Computed values

Compound & Space group & Case & Method & Remark & Result \\
\hline
VO2 & P-1 & (010) surface, 10.0 Å film & r²SCAN & - & net spin moment 0.33 Bohr magnetons per atom \\
V2Rh3(001) & Immm & 13.7 Å thin film & r²SCAN+SOC & - & surface energy γ 2.26 J/m2 \\
K2P2O5F2 & C2/c & substitutional Cs on the K site, 1 of 8 replaced & HSE & - & length of lattice vector a 13.14 Å; b-axis length 7.938 Å; lattice parameter c 7.375 Å; doped-site bond distance d_avg, averaged over the 7 nearest neighbours 3.078 Å; lattice volume change on a per-atom basis 4.383 % \\
Zn2Al3GaSe8 & R-3m & - & r²SCAN & - & longitudinal sound velocity v_l (polycrystalline) 4.972 km/s; shear sound speed (polycrystalline) 2.712 km/s; Debye temperature from elastic constants 324.6 K \\
Pb5Se2Te3 & I4/mmm & - & HSE & - & enthalpy of formation -0.51 eV atom⁻¹ \\
Au3Ag2In & P2/m & (001) surface, 12.8 Å film & PET-OMAD-S (machine-learned potential) & doubtful & surface energy γ 0.90 J/m2 \\
Sc4FeRh3 & I4/mmm & neutral Fe vacancy, relative to the pure elements, supercell of 32 atoms & GGA-PBEsol & - & energy of formation 0.47 eV \\
FeCoPI & Pmm2 & sheet, 3 layers & rev-vdW-DF2 & doubtful & WF 3.26 eV \\
Ru4NiAl5 & P4/mmm & - & GGA-PBEsol & - & density of states within about 0.2 eV of the Fermi energy 0.629 states/eV per atom; isotropic shear modulus μ (Hill approximation) 109.0 GPa; Hill-averaged Young's modulus 278.5 GPa; elastic stiffness c11 316.0 GPa; elastic stiffness c12 157.7 GPa; elastic stiffness c13 147.9 GPa \\
La2PdSi3 & P6/mmm & neutral Pd vacancy, relative to the pure elements, supercell of 24 atoms & HSE & doubtful: it includes the strain energy of another functional's geometry & energy of formation 2.75 eV \\
VCuAl(100) & P4/nmm & 7.6 Å thin film & GGA-PBEsol & - & surface energy γ 2.25 J/m2 \\
Au12In3Bi & Amm2 & neutral Au vacancy (site 3 of 7), 32-atom cell & r²SCAN & - & density of states within about 0.4 eV of the Fermi energy 0.276 states/eV per atom \\